Computed values

| crystal | system | method | remark | Rh 3d5/2 binding energy (referenced to the Fermi level, calibrated to one measured line) [eV] | binding energy offset of the rhodium 3d5/2 photoemission peak from the substrate's own peak [eV] |
|---|---|---|---|---|---|
| bare Rh(111) surface | surface Rh atom (bonded to 9 Rh, and to Cl of the adsorbate; level with the adsorbate-free surface's top heavy atom; one of 6 alike) beside reacted MoOCl4 (split into Cl2MoO (on Rh) and 2 × Cl (on Rh)), 1.01 nm⁻² coverage | RPBE ΔSCF on r2SCAN+rVV10 geometries | its lab check passed, but had no case like this; other products may be lower | 306.92 | -0.30 |